We ran DD-r²SCAN + one-dimensional multiphonon theory with HSE06 coupling on a H_i-In_Zn pair in wurtzite zinc(II) oxide (net magnetization 1 μB (q = +1), 0 μB (q = 0), metastable geometry for q = 0) (remark: one charge is never the lowest (negative U); the pair isn't bound at some charges; near or past the s-wave limit, so it only shows fast capture; such values missed their lab check badly, and real capture can be far faster) and found that its direct multiphonon capture cross-section at 300 K (electron capture at charge +1) is 3.7e-12 cm². We ran RPBE + harmonic transition-state theory on rescaled rev-vdW-DF2 geometries and vibrations on diffusion of subsurface C toward the Mo(111) surface (C coverage 1.9 nm⁻², lowest-energy subsurface site (depth ≤ 2.15 Å) → lowest-energy adsorption site) (remark: the same calculation in rev-vdW-DF2 missed its lab check) and found that its log10 of the rate constant in s⁻¹ (200 °C) is -2.5, its log10 of the rate constant in s⁻¹ (300 °C) is 0.2 and its log10 of the rate constant in s⁻¹ (400 °C) is 2.1. When a Zn atom (bonded to 4 O; 3.25 Å from the defect) at an O vacancy (charge 0; the missing O was bonded to 3 In and 1 Ga; nearest metals In at 1.9 Å, In at 2.1 Å, In at 2.3 Å, Ga at 2.9 Å and Zn at 3.3 Å) in amorphous oxide with a metal composition of In:Ga:Zn = 3:1:2 is calculated with HSE06 on r²SCAN geometries (remark: such values missed their lab check; a learned potential made the glass), the quadrupole coupling C_Q of ⁶⁷Zn is 8.9 MHz. When an O atom (neighbours Ga at 1.86 Å (which has 4 O), Ga at 1.87 Å (4 O), In at 2.29 Å (5 O)) in amorphous indium gallium oxide with an atomic In:Ga ratio of 1:2 (quenched sample no. 5, free of defects, convolved with a 1 eV broadening function, energies calibrated on the observed peak of ZnO) is calculated with LAK with a full core hole on r²SCAN geometries (remark: not checked against measurements; a learned potential made the glass), the peak cross-section of the O K-edge absorption (1st of 3 peaks) is 1.22 Mb, the peak cross-section of the O K-edge absorption (2nd of 3 peaks) is 0.70 Mb and the peak cross-section of the O K-edge absorption (3rd of 3 peaks) is 0.70 Mb.